First-principles data

| Formula | Symmetry | System | Functional | Remark | Result | experiment |
|---|---|---|---|---|---|---|
| CoN | F-43m | - | DFT-PBEsol | - | density ρ 6.550 g/cm³; mean nearest-neighbour (NN) spacing 1.818 Å; lattice constant a 4.198 Å; mean bond length between the Co site and its 4 nearest neighbours 1.818 Å | a = 4.297 Å (zincblende) |
| lead hafnium titanium oxide Pb2HfTiO6 | P4/mmm, No. 123 | - | DFT-PBE | - | density ρ 9.091 g/cm³; mean nearest-neighbour (NN) spacing 2.161 Å; lattice constant a 4.082 Å; unit-cell edge length c 8.076 Å; mean bond length between the Hf site and its 6 nearest neighbours 2.062 Å | - |
| diamond (C) | - | uniaxial strain ε = +3% along [001] | DFT-PBE | - | density ρ 3.413 g/cm³; mean nearest-neighbour (NN) spacing 1.560 Å; shortest bond length from C to its first coordination sphere 1.560 Å; maximum first-shell bond length around carbon 1.560 Å; average transverse strain -0.269 % | unstrained C (diamond, Fd-3m): density = 3.51 g/cm³ (type IIa) |
| magnesium aluminum zirconium oxide MgAl2ZrO6 | Pmma, No. 51 | ordered Pmma structure with 67% unlike-atom pairs | DFT-PBEsol | - | density ρ 4.651 g/cm³; mean nearest-neighbour (NN) spacing 1.912 Å; lattice constant a 7.394 Å; b 5.125 Å; unit-cell edge length c 5.002 Å | - |
| hafnium tantalum oxide HfTaO4 | P4/mmm, No. 123 | - | DFT-PBEsol | - | density ρ 11.33 g/cm³; mean nearest-neighbour (NN) spacing 2.150 Å; lattice constant a 3.547 Å; unit-cell edge length c 4.933 Å; mean bond length between the Ta site and its 8 nearest neighbours 2.146 Å | - |
| potassium lithium sulfide K5LiS3 | P-62m, No. 189 | - | DFT-r2SCAN | - | density ρ 1.752 g/cm³; mean nearest-neighbour (NN) spacing 2.815 Å; lattice constant a 8.380 Å; unit-cell edge length c 4.654 Å; mean bond length between the Li site and its 3 nearest neighbours 2.361 Å | - |
| intermetallic NbMoIrAg | Pmm2, No. 25 | - | DFT (LDA) | - | density ρ 13.27 g/cm³; mean nearest-neighbour (NN) spacing 2.764 Å; lattice constant a 2.767 Å; b 4.500 Å; unit-cell edge length c 4.912 Å; mean bond length between the Nb site and its 12 nearest neighbours 2.789 Å | - |
| ordered Ta3Ga0.5Al0.5 | Pm-3, No. 200 | - | DFT-PBEsol | - | density ρ 14.45 g/cm³; mean nearest-neighbour (NN) spacing 2.640 Å; lattice constant a 5.141 Å; mean bond length between the Ta site and its 14 nearest neighbours 2.987 Å | - |
| BAlN2 | P3m1 | - | DFT-PBEsol | - | density ρ 3.326 g/cm³; mean nearest-neighbour (NN) spacing 1.641 Å; lattice constant a 2.851 Å; unit-cell edge length c 4.669 Å; mean bond length between the B site and its 4 nearest neighbours 1.675 Å | - |
| Al4P3As | Pmm2 | - | DFT (LDA) | - | density ρ 2.764 g/cm³; mean nearest-neighbour (NN) spacing 2.367 Å; lattice constant a 3.885 Å; b 7.769 Å; unit-cell edge length c 5.490 Å; mean bond length between the Al site and its 4 nearest neighbours 2.379 Å | - |
| tantalum silicide TaSi2 | Fm-3m, No. 225 | - | DFT-PBEsol | - | density ρ 7.337 g/cm³; mean nearest-neighbour (NN) spacing 2.593 Å; lattice constant a 5.988 Å; shortest Ta–X distance (X any atom) 2.593 Å | TaSi2 (P6222): density = 9.1 g/cm³ (ceramic, 298 K) |
| rutile MgF2 | P42/mnm | - | PBE+D3(BJ) | - | density ρ 3.093 g/cm³; lattice constant a 4.660 Å; unit-cell edge length c 3.081 Å | density = 3.148 g/cm³ (sellaite), a = 4.621, c = 3.05 Å (sellaite, rutile type, 291 K, X-ray diffraction) |
| NbMoN2 | P-6m2 | - | DFT-PBE | - | density ρ 8.543 g/cm³; mean nearest-neighbour (NN) spacing 2.201 Å; lattice constant a 2.919 Å; unit-cell edge length c 5.713 Å; mean bond length between the Nb site and its 6 nearest neighbours 2.226 Å | - |
| intermetallic Cu2Co3Pt | Cmmm, No. 65 | - | DFT-PBEsol | - | density ρ 11.82 g/cm³; mean nearest-neighbour (NN) spacing 2.430 Å; lattice constant a 4.210 Å; b 12.56 Å; unit-cell edge length c 2.651 Å; mean bond length between the Cu site and its 14 nearest neighbours 2.638 Å | - |
| potassium chloride KCl | F-43m, No. 216 | - | DFT-PBE | - | density ρ 1.401 g/cm³; mean nearest-neighbour (NN) spacing 3.062 Å; lattice constant a 7.071 Å; shortest K–X distance (X any atom) 3.062 Å | KCl (cubic, Fm-3m): density = 1.984 g/cm³ (specific gravity) |
| Sr2ZrMnO6 | P4/mmm | - | DFT-PBE | not the ground state | density ρ 5.307 g/cm³; mean nearest-neighbour (NN) spacing 2.117 Å; lattice constant a 4.058 Å; unit-cell edge length c 7.930 Å; mean bond length between the Zr site and its 6 nearest neighbours 2.056 Å | - |
| L12 LuAl3 | Pm-3m | -1% biaxial strain in the (001) plane | DFT-PBEsol | - | density ρ 5.968 g/cm³; mean nearest-neighbour (NN) spacing 2.915 Å; shortest bond length from Lu to its first coordination sphere 2.915 Å; maximum first-shell bond length around lutetium 2.939 Å; relative change in the (001) interplanar spacing 0.590 % | - |
| scandium oxide Sc2O3 | R-3m, No. 166 | - | DFT-PBEsol | - | density ρ 2.142 g/cm³; mean nearest-neighbour (NN) spacing 1.897 Å; lattice constant a 6.345 Å; unit-cell edge length c 9.199 Å; mean bond length between the Sc site and its 3 nearest neighbours 1.897 Å | Sc2O3 (Ia-3): density = 3.864 g/cm³ (powder, given as specific gravity) |
| TaSSe | R3m, No. 160 | - | r2SCAN+D3(BJ) | doubtful | density ρ 7.787 g/cm³; lattice constant a 3.383 Å; unit-cell edge length c 18.85 Å | - |
| hafnium tungsten niobium oxide HfWNb2O8 | Pmmm, No. 47 | - | DFT-PBEsol | - | density ρ 7.988 g/cm³; mean nearest-neighbour (NN) spacing 2.010 Å; lattice constant a 2.939 Å; b 6.866 Å; unit-cell edge length c 6.966 Å; mean bond length between the Nb site and its 6 nearest neighbours 2.062 Å | - |
| intermetallic PdNiSn2 | Pmn21, No. 31 | - | DFT (LDA) | - | density ρ 9.721 g/cm³; mean nearest-neighbour (NN) spacing 2.557 Å; lattice constant a 3.803 Å; b 5.914 Å; unit-cell edge length c 6.114 Å; mean bond length between the Sn site and its 8 nearest neighbours 2.774 Å | - |
| NaBaHfBiO6 | F-43m, No. 216 | uniaxial strain ε = -0.75% along [110] | DFT-r2SCAN | - | density ρ 7.547 g/cm³; mean nearest-neighbour (NN) spacing 2.224 Å; shortest bond length from Hf to its first coordination sphere 2.051 Å; maximum first-shell bond length around hafnium 2.059 Å; average transverse strain 0.201 % | - |
| AlB3As4 | P-43m | - | DFT-PBEsol | - | density ρ 4.691 g/cm³; mean nearest-neighbour (NN) spacing 2.157 Å; lattice constant a 5.028 Å; mean bond length between the B site and its 4 nearest neighbours 2.133 Å | - |
| hafnium palladium silicide Hf3Pd2Si3 | Cmcm, No. 63 | - | DFT-PBE | - | density ρ 10.39 g/cm³; mean nearest-neighbour (NN) spacing 2.527 Å; lattice constant a 3.914 Å; b 10.40 Å; unit-cell edge length c 13.07 Å; mean bond length between the Pd site and its 4 nearest neighbours 2.455 Å | - |
| alpha-SnO | P4/nmm, No. 129 | - | PBE+D3(BJ) | - | density ρ 6.383 g/cm³; mean nearest-neighbour (NN) spacing 2.241 Å; lattice constant a 3.838 Å; unit-cell edge length c 4.760 Å; mean bond length between the Sn site and its 4 nearest neighbours 2.241 Å | density = 6.45 g/cm³ (tP4), a = 3.79, c = 4.83 Å (romarchite) |
| intermetallic Mn2Co5Pt | P4/mmm, No. 123 | - | DFT-PBEsol | - | density ρ 11.50 g/cm³; mean nearest-neighbour (NN) spacing 2.421 Å; lattice constant a 2.507 Å; mean bond length between the Pt site and its 12 nearest neighbours 2.589 Å | - |
| barium manganese phosphide BaMn2P2 | I4/mmm, No. 139 | - | DFT-PBEsol | - | density ρ 5.785 g/cm³; mean nearest-neighbour (NN) spacing 2.452 Å; lattice constant a 3.753 Å; unit-cell edge length c 12.60 Å; mean bond length between the P site and its 4 nearest neighbours 2.246 Å | - |
| Rb3LiO2 | Pn-3m | - | DFT-r2SCAN | - | density ρ 3.578 g/cm³; mean nearest-neighbour (NN) spacing 2.813 Å; lattice constant a 6.496 Å; mean bond length between the Rb site and its 4 nearest neighbours 2.813 Å | - |
| calcium copper titanium oxide CaCu3Ti4O12 | Im-3, No. 204 | - | DFT-PBE | - | density ρ 4.913 g/cm³; mean nearest-neighbour (NN) spacing 2.013 Å; lattice constant a 7.460 Å; mean bond length between the Ti site and its 6 nearest neighbours 1.981 Å | a = 7.384 Å (experimental value in parentheses beside LDA result) |
| cesium indium gallium selenide Cs2InGaSe4 | I-42m, No. 121 | - | DFT-PBEsol | - | density ρ 5.087 g/cm³; mean nearest-neighbour (NN) spacing 2.733 Å; lattice constant a 8.504 Å; unit-cell edge length c 6.918 Å; mean bond length between the Cs site and its 10 nearest neighbours 3.615 Å | - |
| cadmium antimonide Cd7Sb | P4/mmm, No. 123 | - | DFT-r2SCAN | - | density ρ 8.231 g/cm³; mean nearest-neighbour (NN) spacing 3.126 Å; lattice constant a 4.512 Å; unit-cell edge length c 9.004 Å; mean bond length between the Sb site and its 12 nearest neighbours 3.244 Å | - |
| intermetallic CoNi3Cu2Sn6 | P-3m1, No. 164 | - | DFT-PBEsol | - | density ρ 8.671 g/cm³; mean nearest-neighbour (NN) spacing 2.540 Å; lattice constant a 3.978 Å; unit-cell edge length c 15.01 Å; mean bond length between the Ni site and its 8 nearest neighbours 2.573 Å | - |